Simulation summary

DFT (PBEsol) gives the (10-10) surface of AgMnSe2 (P-3m1) (13.0 Å film) a density of states within about 0.2 eV of the Fermi level of 0.359 states/eV per atom, a spin polarisation near the Fermi level of 80.05 % and a largest spin moment on one atom of 3.840 μB.

DFT (r2SCAN) gives tetragonal MnK₂I₅(100) (I4mm) (thickness t = 8.3 Å) an ionization energy of 6.1 eV.

DFT-LDA gives a neutral O interstitial in LiCa2TcH6 (Fm-3m) (40-atom cell, from the pure elements) (remark: doubtful: it includes the strain energy of another functional's geometry) a formation energy of -3.9 eV.

SevenNet-l3i5 (machine-learned potential) gives S substituting for O (3-fold site) in SrTi2Nb2O6 (Cmmm) (1 in 18) a substitution energy of 2.9 eV.

DFT (r2SCAN) predicts that Si incorporated on the Ga sublattice (site 2 of 3) in rhombohedral Al₃Ga₃B₂P₈ (R3m) (16.7% Si doping) has a lattice constant a of 3.706 Å, a lattice constant c of 73.15 Å, a mean distance from the doped site to its 4 nearest neighbours of 2.261 Å and a change in volume per atom of -0.658 %.

DFT (PBEsol) predicts that tetragonal Os₂NpSi₂(100) (I4/mmm) (thickness t = 4.1 Å) has a distance between the film's outermost nuclei of 3.235 Å.

DFT (r2SCAN) gives tetragonal Co₄La₂SrBaO₁₀ (I4/mmm) (remark: doubtful: the run may have ended in a false, metastable or unconverged electronic or spin state) a formation energy of -2.3 eV per atom.

hybrid DFT (HSE06) gives tetragonal In₄Rh₅Mn(110) (P4/mmm) (thickness t = 6.7 Å) a density of states within about 0.2 eV of the Fermi level of 0.297 states/eV per atom, a spin polarisation near the Fermi level of -0.73 % and a largest spin moment on one atom of 4.341 μB.